## MgBeSe2 (I-42d)
HSE results
calculated max. energy gap near E$_{F}$: 3.679 eV
calculated occupied-unoccupied gap: 3.679 eV

## ZrNb$_{2}$CN$_{2}$(10$\bar{1}$0) slab (P$\bar{3}$m1, #164), film thickness 5.5 Å
r²SCAN+SOC results
DOS near E$_{F}$ (about ±0.2 eV): 0.466 states/eV per atom

## Li$_{2}$NbOsO$_{6}$ (R$\bar{3}$, #148), Te$_{\mathrm{Os}}$ center, 1/4 substitution
HSE results
remark: not the ground state
total spin moment m$_{s}$ of the cell: 8 μB
highest spin moment of any atom: 1.288 μB

## V$_{4}$AgGaC$_{2}$(11$\bar{2}$0) slab (P$\bar{6}$m2, #187), film thickness 4.3 Å
WC results
electron work function: 3.89 eV

## Ag$_{4}$Al (I4/m, #87)
HISS results
calculated energy band gap: 0.00 eV

## Li2BeSi (Imm2)
GGA-PBEsol results
bulk elastic modulus: 66 GPa

## Y$_{2}$PtSi$_{3}$ (Fmmm, #69), Va$_{\mathrm{Pt}}^{0}$ center, 24-atom supercell, referenced to the pure elements
GGA-PBEsol results
energy of formation: 3.02 eV

## LaPdGaAl2, (100) film, about 9 Å thick ({100} on the underlying tetragonal axes), with Tl for the outermost Al
LDA results
electron work function: 4.30 eV

## tantalum pentoxide (Cmmm, #65), Re$_{\mathrm{Ta}}$ center, 1/8 substitution
SCAN+rVV10 results
remark: doubtful: the moment doesn't fit the electron count, so bands are partly filled on this k-mesh
total spin moment m$_{s}$ of the cell: 1.333 μB
highest spin moment of any atom: 1.032 μB

## Hf$_{6}$In$_{2}$S(1 1 1) slab (Fm$\bar{3}$m, #225), film thickness 10.5 Å
r²SCAN+D3(BJ) results
calculated energy band gap: 0.00 eV

## La3IrNi2Zn3, (10-10) film, about 12 Å thick (on the ordered crystal's own axes)
v2-sregTM results
electron work function: 2.73 eV

## Au$_{3}$O$_{4}$ (P2$_{1}$/c, #14)
HSEsol results
calculated energy band gap: 0.00 eV

## MgZn$_{2}$P$_{2}$(11$\bar{2}$0) slab (P$\bar{3}$m1, #164), film thickness 9.8 Å
HSE results
avg. NN distance r$_{NN}$: 2.451 Å
geometric slab thickness excluding atomic radii: 8.168 Å
separation of the closest pair of atoms: 2.389 Å

## NbIr, film, in (001) orientation,, about 10 Å thick, with tantalum in place of the outermost niobium
vdW-DF results
DOS near E$_{F}$ (about ±0.2 eV): 0.793 states/eV per atom

## Mg$_{2}$Rh (I4/mcm, #140), Cd$_{\mathrm{Mg}}$ center, 1/16 substitution
optB88-vdW results
DOS near E$_{F}$ (about ±0.4 eV): 0.409 states/eV per atom

## Ba$_{2}$SeH$_{2}$ (P$\bar{3}$m1, #164)
GGA-PBEsol results
effective mass of electrons: 0.63 mₑ

## Ca$_{2}$MgTeS$_{2}$ (Immm, #71)
HSE results
crystallographic density D$_{x}$: 3.405 g/cm^3
avg. NN distance r$_{NN}$: 2.818 Å
length of lattice vector a: 4.094 Å
b-axis lattice constant: 5.749 Å
lattice parameter c: 12.27 Å
average distance from S to its 6 nearest neighbors: 2.840 Å

## SrTaF7 (P21/m), (010) surface, 14.4 Å film
MS-PBEl results
remark: doubtful: it includes the strain energy of another functional's geometry
γ$_{surf}$: 0.16 J m-2

## Cs$_{2}$FeF$_{6}$(11$\bar{2}$0) slab (P$\bar{3}$m1, #164), film thickness 12.2 Å
HSE results
electron affinity (EA): 5.81 eV

## MgZn$_{5}$S$_{5}$Se (Pm, #6), Va$_{\mathrm{S}}^{0}$ center (site 2 of 5), 24-atom simulation cell
HISS results
calculated max. energy gap near E$_{F}$: 2.363 eV
calculated occupied-unoccupied gap: 2.363 eV

## Cd$_{2}$ZnS$_{2}$Te(11$\bar{2}$0) slab (P3m1, #156), film thickness 10.4 Å
GGA-PBEsol results
γ$_{surf}$: 0.18 J m-2

## BaSnS$_{3}$ (Pnma, #62)
GGA-PBEsol results
E$_{f}$: -1.20 eV per atom

## Ga$_{5}$AlNP$_{5}$ (Pm, #6), Li$_{\mathrm{i}}^{0}$ center, 24-atom supercell, referenced to the pure elements
PET-OMat-S (machine-learned potential) results
energy of formation: -0.30 eV

## Hf$_{2}$TiSnZn$_{2}$N$_{2}$ (Amm2, #38)
GGA-PBEsol results
DOS near E$_{F}$ (about ±0.4 eV): 0.546 states/eV per atom
Γ-point frequency of the computational cell's topmost phonon branch: 433.8 cm^-1

## Mn$_{3}$Zn$_{2}$Ga$_{2}$ (C2/m, #12)
HSE results
remark: doubtful: it includes the strain energy of another functional's geometry
E$_{f}$: 0.10 eV per atom

## SrZn$_{2}$GeSi (I4mm, #107), Ge$_{\mathrm{Si}}^{0}$ center, 25-atom supercell, referenced to the pure elements
GGA-PBEsol results
energy of formation: -0.11 eV

## YRhGa (Pnma, #62)
r²SCAN results
length of lattice vector a: 6.796 Å
b-axis lattice constant: 4.318 Å
lattice parameter c: 7.700 Å

## Ag$_{2}$S$_{3}$ (Fdd2, #43), Cu$_{\mathrm{Ag}}$ center, 1/12 substitution
r²SCAN results
substitution energy: -0.22 eV

## Ca2YAl9 (R-3m), neutral Al vacancy (site 1 of 3), 48-atom cell, from the pure elements
HSE results
remark: doubtful: it includes the strain energy of another functional's geometry
energy of formation: 1.44 eV

## BaPd$_{2}$Al$_{5}$(1 0 0) slab (Immm, #71), film thickness 10.4 Å
HSE results
electron work function: 3.84 eV

## Ru$_{4}$Cu$_{3}$O$_{12}$ (Im$\bar{3}$, #204)
LDA results
DOS near E$_{F}$ (about ±0.4 eV): 0.726 states/eV per atom

## magnesium orthotitanate (P4$_{1}$22, #91), As$_{\mathrm{Mg}}$ center (6-fold site), 1/8 substitution
PBEsol+U results
calculated max. energy gap near E$_{F}$: 1.245 eV
calculated occupied-unoccupied gap: 1.245 eV